According to transition-state theory on HSE06-D3(BJ)//r2SCAN+rVV10, H2 adsorbed on amorphous Al2O3 with 7.2 OH per nm², carrying the product of O-H* + Ru(EtCp)(dmpd) → O-Ru(EtCp)* + Hdmpd (1.11 nm² cell, gas at 10 Pa) (remark: not checked against measurements; a bond of the adsorbed molecule is much longer than in the gas; one patch of a glass that a learned potential made; the slab has a lower form) has a log10 of the equilibrium fractional coverage by the intact molecule at 250 °C, ignoring reactions of -9.6.
At the rev-vdW-DF2//r2SCAN+rVV10 level, the reaction [C4H9S]* + Mo(NMe2)4 → NMe2* + [C4H9S]Mo(NMe2)3 (Mo(NMe2)4 = tetrakis(dimethylamido)molybdenum) at a full inhibitor layer of butanethiol (bound by BuSH → C4H9S* + ½ H2; 6.1 per nm²) on clean W(110) surface (1.48 nm² surface unit cell) (remark: not checked against measurements; a structure isn't fully relaxed; an inhibitor lifts off the surface, over an unknown barrier; from a constrained structure, not a true saddle; its electronic state is in doubt) shows a ΔETS (vs. separated reactants) of 7.91 eV and an activation barrier from the adsorbed state of 8.29 eV.
At the HSE06-D3(BJ)//r2SCAN+rVV10 level, the reaction F* + Hf(NEtMe)4 → NEtMe* + HfF(NEtMe)3 (Hf(NEtMe)4 = tetrakis(ethylmethylamido)hafnium) on amorphous HfO2 with 6.7 F per nm² (1.19 nm² cell) (remark: not checked against measurements; one patch of a glass that a learned potential made; the slab has a lower form) shows an E(adsorbed products) − E(separated reactants) of -2.52 eV, a reaction energy from the separated reactants to the separated products of -0.35 eV and a reaction energy for desorption of the gaseous product of 2.17 eV.
At the transition-state theory on optB88-vdW//r2SCAN+rVV10 level, (cyclopentadienyl)tris(dimethylamido)hafnium adsorbed on a full inhibitor layer of octylphosphonic acid (bound by OctPO3H2 → PC8H18O3* + ½ H2; 5.4 per nm²), less one molecule per cell, on bare Cu(111) (1.48 nm² cell, gas at 10 Pa) (remark: not checked against measurements; the reference layer relaxed to a lower form; with estimated vibrations) shows a log10 of the equilibrium fractional coverage by the intact molecule at 250 °C, ignoring reactions of -8.2.